{"compound": "Ta2Zr3", "space_group": "Fmmm, no. 69", "method": "HSE06 hybrid DFT", "remark": "without LO-TO splitting", "maximum zone-center phonon frequency (no LO-TO splitting) [1/cm]": 151}
{"compound": "GaNbO4", "space_group": "F-43m", "method": "r2SCAN meta-GGA", "remark": "without LO-TO splitting", "maximum zone-center phonon frequency (no LO-TO splitting) [1/cm]": 1031}
{"compound": "cesium hexafluoroosmate(V)", "space_group": "R-3m, no. 166", "system": "+1.2% shear, axes [1-100] and [11-20]", "method": "DFT (PBEsol)", "remark": "without LO-TO splitting", "maximum zone-center phonon frequency (no LO-TO splitting) [1/cm]": 664}
{"compound": "BaSrAl4S4Se4", "space_group": "C222, no. 21", "system": "at 4 gigapascals", "method": "PET-OMAD-S (machine-learned potential)", "remark": "without LO-TO splitting", "maximum zone-center phonon frequency (no LO-TO splitting) [1/cm]": 492}
{"compound": "BaSrSe2O6", "space_group": "R-3, no. 148", "method": "MACE-MPA-0+D3(BJ) (machine-learned potential)", "remark": "without LO-TO splitting", "maximum zone-center phonon frequency (no LO-TO splitting) [1/cm]": 753}
{"compound": "AuIn3As2Te2", "space_group": "P-4m2, no. 115", "system": "+2.25% shear, axes [110] and [001]", "method": "r2SCAN meta-GGA", "remark": "without LO-TO splitting", "maximum zone-center phonon frequency (no LO-TO splitting) [1/cm]": 207}
{"compound": "Mg3CdS4", "space_group": "R-3m, no. 166", "system": "constrained to the Mg3ZnS4 lattice", "method": "DFT (PBEsol)", "remark": "without LO-TO splitting", "maximum zone-center phonon frequency (no LO-TO splitting) [1/cm]": 398}
{"compound": "CuAl2-type Ta2Ni", "method": "PET-MAD-S 1.6 (machine-learned potential)", "remark": "without LO-TO splitting", "maximum zone-center phonon frequency (no LO-TO splitting) [1/cm]": 321}
{"compound": "LuCN2F", "space_group": "Cmcm, no. 63", "method": "PET-OMAD-S (machine-learned potential)", "remark": "doubtful: it relaxed to a cell whose proportions differ from the given one's by over 8%; without LO-TO splitting", "maximum zone-center phonon frequency (no LO-TO splitting) [1/cm]": 2082}
{"compound": "RbKCaH4", "space_group": "I4mm, no. 107", "method": "PBEsol+D3(BJ)", "remark": "without LO-TO splitting", "maximum zone-center phonon frequency (no LO-TO splitting) [1/cm]": 1307}
{"compound": "Cd4Bi2O", "space_group": "I4/mmm, no. 139", "method": "HSEsol", "remark": "without LO-TO splitting", "maximum zone-center phonon frequency (no LO-TO splitting) [1/cm]": 280}
{"compound": "LaLiSTe", "space_group": "R-3m, no. 166", "system": "ε_biax = +1.5% in the (10-10) plane, all other strains zero", "method": "r2SCAN meta-GGA", "remark": "without LO-TO splitting", "maximum zone-center phonon frequency (no LO-TO splitting) [1/cm]": 298}